Ti4CoNiCu2 (space group P4mm), +3.6% biaxial strain in the (110) plane; PBEsol; density of electronic states g(E) within roughly 0.2 eV on either side of the Fermi level 0.924 states/eV per atom; DOS spin polarization near EF -19.33 %; largest atomic spin magnetic moment 1.053 μ_B
Si5Ta2Ti2Zr (space group No. 160); PET-OMAD-S (machine-learned potential); formation energy from the elements -0.41 eV atom⁻¹